DFT results

LDA predicts that the point defect Na<sub>Li</sub> in LiBaSb [#194] (on 1 of 8 sublattice sites) has a computed widest gap near the Fermi level of 0.423 eV and a computed gap between filled and empty levels of 0.423 eV.
HISS+SOC gives the (10-10) surface of Na3Ba3As2Bi [P-62m] (21.2 Å film) a computed smallest direct gap of 0.693 eV.
GGA-PBEsol gives Zr<sub>2</sub>GaN [#166] a bulk modulus of 154 GPa.
sX-LDA gives the (100) surface of Bi<sub>3</sub>SbS<sub>6</sub> [#36] (10.9 Å thick film) (remark: doubtful: the cells may differ in a second way, such as a distortion that only some of them made, so their differences needn't come from the stated change) a computed band gap of 2.00 eV.
GGA-PBEsol gives a neutral C vacancy (next to 2 Hf and 4 Ti) in Hf3Ti2C2N3 [Imm2] (50-atom cell, from the pure elements) a defect formation energy of 0.92 eV.
r²SCAN gives LaAgIn<sub>5</sub> [#123] a density of states within about 0.4 eV of the Fermi level of 0.423 states/eV per atom.
HSE gives the (0001) surface of Co<sub>3</sub>Ga<sub>2</sub>Al<sub>2</sub> [#166] (19.2 Å thick film) a computed band gap of 0.00 eV.
r²SCAN predicts that the (110) surface of Pt<sub>3</sub>S<sub>2</sub>Se<sub>2</sub>Te<sub>2</sub> [#12] (11.0 Å thick film) has a density of states within about 0.2 eV of the Fermi level of 0.409 states/eV per atom.
HSE gives the point defect Pb<sub>Ti</sub> in karrooite (MgTi<sub>2</sub>O<sub>5</sub>) [#63] (on 1 of 12 sublattice sites) a computed widest gap near the Fermi level of 4.328 eV and a computed gap between filled and empty levels of 4.328 eV. In experiments on undoped MgTi2O5 (pseudobrookite, Cmcm), the band gap is 3.4 eV.
N12-SX predicts that a neutral O vacancy in RbLaMo2O8 [P4/nnc] (24-atom cell) has a computed widest gap near the Fermi level of 3.050 eV and a computed gap between filled and empty levels of 2.511 eV.
HSE gives a neutral N interstitial in Au12CuIn3 [Amm2] (32-atom cell, from the pure elements) (remark: doubtful: it includes the strain energy of another functional's geometry) a defect formation energy of 3.82 eV.
HSE gives Cl substituting for Se (site 1 of 5) in Zn6Se5Te [P3m1] (20% Cl) (remark: doubtful: the moment doesn't fit the electron count, so bands are partly filled on this k-mesh) a computed gap between filled and empty levels of 0.000 eV, a net spin moment of the cell of 0.778 μB and a largest spin moment on one atom of 0.254 μB.
r2SCAN+rVV10 gives the (100) surface of MgMnGe [#129] (5.7 Å thick film) a density of states within about 0.2 eV of the Fermi level of 0.550 states/eV per atom, a spin polarisation near the Fermi level of -12.80 % and a largest spin moment on one atom of 3.329 μB.
r²SCAN gives MgScPt [Pnma] a density of states within about 0.4 eV of the Fermi level of 0.576 states/eV per atom.
HSE gives the (11-20) surface of SrBiO<sub>3</sub> [#148] (6.1 Å thick film) a computed smallest direct gap of 2.291 eV.
GGA-PBEsol gives Mg<sub>3</sub>Au<sub>2</sub>Zn<sub>4</sub> [#12] a bulk modulus of 68 GPa.
r²SCAN gives Cl substituting for O in LaVO4 [I41/a] (12.5% Cl) a net spin moment of the cell of 1 μB and a largest spin moment on one atom of 0.758 μB.
HSE gives the point defect Au<sub>Cd</sub> (next to 2 S and 2 Se) in Cd<sub>3</sub>ZnS<sub>3</sub>Se [#38] (on 1 of 12 sublattice sites) a substitution energy of 2.37 eV.
GGA-PBEsol gives RaCa<sub>2</sub>Sb<sub>2</sub> [#164] a mean electron mass of 0.50 electron masses.
r2SCAN+D3(BJ) predicts that Ge substituting for Al in Sr2AlNbO6 [Fm-3m] (1 in 4) (remark: doubtful) has a net spin moment of the cell of 0.333 μB and a largest spin moment on one atom of 0.098 μB.
LAK predicts that Mg<sub>5</sub>Al<sub>9</sub> [#166] has a density of states within about 0.4 eV of the Fermi level of 0.384 states/eV per atom.
HSE gives the point defect Mo<sub>Fe</sub> (next to 3 Fe and 5 Si) in Fe<sub>11</sub>Si<sub>5</sub> [#221] (on 1 of 22 sublattice sites) (remark: doubtful: the cells may differ in a second way, such as a distortion that only some of them made, so their differences needn't come from the stated change) a substitution energy of -0.46 eV.
HSE gives the point defect Cr<sub>Nb</sub> (site 1 of 3) in Nb<sub>3</sub>MoAl<sub>2</sub>C<sub>2</sub> [#156] (on 1 of 12 sublattice sites) a substitution energy of 2.63 eV.
HSE predicts that the (001) surface of InRhO3 [Pnma] (5.3 Å film) has an electron affinity of 4.39 eV.